Calculated properties

We ran r2SCAN+U+rVV10 on Cl9 Na1 Rb3 Ti2 [No. 8] and found that its effective density of valence states at 300 K is 3.7e+20 per cm³, its distance to the next valence band of its spin is 0.04 eV and its distance to the valence top of the other spin is 2.73 eV.
We ran r2SCAN on Au1 In1 Nd1 [No. 189] and found that its nearest neighbours (Au–In) is 2.86 Å and its nearest neighbours (Nd–Au) is 3.14 Å.